Simulation summary

Calculations on the TiTa3Si2(010) surface in Cmmm, orthorhombic with DFT-PBEsol yield a surface energy of 3.05 J/m².
With DFT (r2SCAN), we obtain for the rubidium cyanate(100) surface in Ima2, orthorhombic a surface energy of 0.26 J/m².